Simulation summary

| Formula | Space group | Case | Theory | Remark | Result |
|---|---|---|---|---|---|
| intermetallic TiRhCu2Ni2 | Imm2 | - | PBEsol | - | ΔE_f -0.23 eV/atom |
| HfCuSi2 (hafnium copper silicide) | P4/nmm | - | PBEsol | - | compression modulus 147 GPa |
| Ca3GeO5 | P-43m | biaxially strained by -1.5% in the (001) plane, cell otherwise fixed | r²SCAN | doubtful | hole effective mass (harmonic mean over directions) 2.004 m0 |
| ordered Si2.5Ge1.5C | Cm | at 12 GPa | PBEsol | - | DOS within ~0.2 eV of E_F 0.110 states/eV per atom |